[HSE06 ΔSCF on r2SCAN+rVV10 geometries] Si(100)-(2×1), with one OH and one H on each dimer, and every OH on the same side of the row, B atom (bonded to 3 C, and to O of the surface) of intact adsorbed BMe3, coverage 0.85 per nm² (remark: its lab check passed, but had no case like this; the surface is metastable, as it has a lower form): binding energy E_b of the boron 1s level with respect to the vacuum level of the surface without adsorbates (calibrated to one measured line) = 193.38 eV